First-principles data

At the r²SCAN level, V₅Cr₂C₅ (C2/m) shows a ΔE_f of -0.44 eV per atom.
At the r2SCAN+U level, NiCr(BO3)2 (R-3) shows a ΔE_f of -2.18 eV per atom.
At the HSE level, TlInThF₆ (Pm) shows a ΔE_f of -3.17 eV per atom.
According to r²SCAN, Na3MgNbO5 (P2/c) has a ΔE_f of -2.52 eV per atom.
At the r2SCAN+U level, AgCr₂OF₅ (P4/mbm) shows a ΔE_f of -2.44 eV per atom.
According to r2SCAN+D4, YH₂Cl (R-3m) has a ΔE_f of -1.46 eV per atom.
At the GGA-PBE level, DyMg₇ (Pmmn) shows a ΔE_f of -0.04 eV per atom.
At the GGA-PBE level, K2NaCuO2 (P42/mnm) shows a ΔE_f of -1.05 eV per atom.